β-silicon nitride, defect pair of magnesium on the silicon site and a vacancy on the nitrogen sublattice (Mg_Si–V_N), charge 0, spin 1/2, on the N site with 3 Si at a mean 1.73 Å, about Cs symmetry, nucleus: N with 3 Si at 1.69 to 1.77 Å, 4.64 Å from the atom with the most spin
functional: DD-PBE0 on HSE06 geometries
remark: this charge is never the stable one
isotropic ¹⁴N hyperfine coupling a: 14.7 MHz
axial ¹⁴N hyperfine coupling b (A∥ = a + 2b): 2.52 MHz
quadrupole coupling eQVzz/h of ¹⁴N: -2.01 MHz
net spin on the atom (in its Voronoi cell): 0.048 electrons

aluminum nitride, defect pair of boron on the aluminum site and a vacancy on the aluminum sublattice (B_Al–V_Al), charge -2, spin 1/2, about C1 symmetry, nucleus: N with 1 B at 1.68 Å and 3 Al at 1.92 to 1.94 Å, 2.5 Å from the atom with the most spin
functional: DD-PBE0 on HSE06 geometries
isotropic ¹⁴N hyperfine coupling a: 16.6 MHz
axial ¹⁴N hyperfine coupling b (A∥ = a + 2b): 4.04 MHz
quadrupole coupling eQVzz/h of ¹⁴N: 1.49 MHz
net spin on the atom (in its Voronoi cell): 0.075 electrons

monoclinic gallium oxide, defect pair of nitrogen on the oxygen site and a vacancy on the gallium sublattice (N_O–V_Ga), charge -1, spin 1/2, on the Ga site with 4 O at a mean 1.84 Å and the O site with 3 Ga at a mean 1.87 Å, about C1 symmetry, nucleus: N with 1 O at 1.34 Å and 2 Ga at 1.93 to 2.12 Å, part of the defect and with the most spin
functional: PBEsol on HSE06 geometries
remark: this charge is never the stable one
isotropic ¹⁴N hyperfine coupling a: 19.2 MHz
axial ¹⁴N hyperfine coupling b (A∥ = a + 2b): 30.6 MHz
quadrupole coupling eQVzz/h of ¹⁴N: -4.13 MHz
net spin on the atom (in its Voronoi cell): 0.601 electrons

orthorhombic disilicon dinitride oxide (space group No. 36), defect pair of a vacancy on the oxygen sublattice and a vacancy on the oxygen sublattice (V_O–V_O), charge -1, spin 1/2, about Cs symmetry, nucleus: N with 3 Si at 1.72 to 1.83 Å, 1.83 Å from the atom with the most spin, mean of 2 alike
functional: HSE06
isotropic ¹⁴N hyperfine coupling a: 16.1 MHz
axial ¹⁴N hyperfine coupling b (A∥ = a + 2b): 0.82 MHz
quadrupole coupling eQVzz/h of ¹⁴N: -2.36 MHz
field-gradient asymmetry η: 0.35
net spin on the atom (in its Voronoi cell): 0.024 electrons
net s spin on the atom (in its PAW sphere): 0.005 electrons